Within DFT (r2SCAN), an O atom (bonded to 1 Ga and 2 Zn; to 2 Ga and 1 Zn without the defect; 1.65 Å from the defect) at an O vacancy (charge +2; the missing O was bonded to 1 In, 1 Ga and 1 Zn; nearest metals Ga at 1.8 Å, Zn at 1.8 Å, In at 2.2 Å, Zn at 2.8 Å and Zn at 3.3 Å) in low-density a-InGaZnO4 model with ρ = 5.53 g·cm⁻³ (remark: such values missed their lab check; a learned potential made the glass) is found to have a quadrupole coupling C_Q of ¹⁷O of 5.77 MHz and a field-gradient asymmetry η of 0.08.